Calculated properties

Formula & Space group & System & Method & Result & measured \\
\hline
Nb$_5$Ir$_7$ & Pmm2, No. 25 & -1.2% axial strain in the [010] direction & PBEsol & density of states within about 0.4 eV of the Fermi level 0.802 states/eV per atom; energy relative to the unstrained cell 2.830 meV/atom; uniaxial stress, positive in tension -5.026 GPa & - \\
TaMo$_3$Se$_8$ & P$\bar{6}$m2, No. 187 & - & LDA+SOC & density of states within about 0.4 eV of the Fermi level 0.205 states/eV per atom & - \\
Pt4Au2Se3S3 & P3m1 & - & PBEsol & density of states within about 0.4 eV of the Fermi level 0.318 states/eV per atom & - \\
Au8Zn2Al & C2/m & - & r2SCAN & density of states within about 0.4 eV of the Fermi level 0.260 states/eV per atom; shear modulus (Hill average) 14.27 GPa; Young's modulus (Hill average) 41.11 GPa; Poisson's ratio (Hill average) 0.441; longitudinal speed of sound in a polycrystal 2.939 km/s; transverse speed of sound in a polycrystal 0.957 km/s & - \\
CoNiSi2 & Pmn21 & +5.4% shear strain between [010] and [001] & PBEsol & density of states within about 0.4 eV of the Fermi level 0.421 states/eV per atom; energy relative to the unstrained cell 15.76 meV/atom; shear stress 8.034 GPa & - \\
Hf8Ru3Au & P4/mmm & - & PBEsol & density of states within about 0.4 eV of the Fermi level 0.842 states/eV per atom; shear modulus (Hill average) 76.45 GPa; Young's modulus (Hill average) 197.4 GPa; elastic constant C11 286.6 GPa; elastic constant C13 113.3 GPa; elastic constant C33 216.0 GPa & - \\
La$_2$AsTe & Cmme, No. 67 & - & r2SCAN & density of states within about 0.4 eV of the Fermi level 0.451 states/eV per atom; shear modulus (Hill average) 34.95 GPa; Young's modulus (Hill average) 88.46 GPa; Poisson's ratio (Hill average) 0.266; longitudinal speed of sound in a polycrystal 4.191 km/s; transverse speed of sound in a polycrystal 2.368 km/s & - \\
FeRh2In & P4/mmm & spins parallel & AM05 & density of states within about 0.4 eV of the Fermi level 0.877 states/eV per atom; spin polarisation near the Fermi level -63.64 %; largest spin moment on one atom 3.259 μB & - \\
CrBiS$_2$ & R$\bar{3}$m, No. 166 & - & LDA & density of states within about 0.4 eV of the Fermi level 0.259 states/eV per atom; largest spin moment on one atom 3.143 μB & - \\
metallic lithium & I4/mmm, No. 139 & - & PBEsol & density of states within about 0.4 eV of the Fermi level 0.482 states/eV per atom; shear modulus (Hill average) 5.27 GPa; Young's modulus (Hill average) 14.05 GPa; elastic constant C11 23.76 GPa; elastic constant C12 4.85 GPa; elastic constant C13 13.61 GPa & Li (bcc, Im-3m): shear modulus 4.3 GPa, Young's modulus 11.47 GPa (83 K) \\
Y$_{12}$AlSn$_3$ & P4/mmm, No. 123 & shear strain of +1.12% between the [110] and [001] directions & TM & density of states within about 0.4 eV of the Fermi level 1.317 states/eV per atom & - \\
Mn$_3$P & I$\bar{4}$, No. 82 & - & PBEsol & density of states within about 0.4 eV of the Fermi level 1.166 states/eV per atom; spin polarisation near the Fermi level -1.55 %; largest spin moment on one atom 0.791 μB & - \\